At the r2SCAN+rVV10 level, SnPbSe<sub>2</sub> in #38 (-1% strain applied along the [010] axis) shows a longest distance from Pb to its first shell of neighbours of 3.048 Å and a mean transverse strain of 0.296 %.

According to HSE12, AlRu<sub>5</sub>W<sub>2</sub> in #38 (cell parameters taken from W<sub>2</sub>Ru<sub>5</sub>Co) has a computed band gap of 0.00 eV.